Calculated properties

2H-MoTe2 (P6_3/mmc), Gd atom occupying a Mo lattice site; r2SCAN+rVV10; Gd–Te nearest-neighbour bond length for charge 0 2.93 angstrom; Gd dopant offset from the lattice site at q = 0 0.03 angstrom; Gd–Te nearest-neighbour bond length for charge -2 2.91 angstrom; Gd dopant offset from the lattice site at q = -2 0.01 angstrom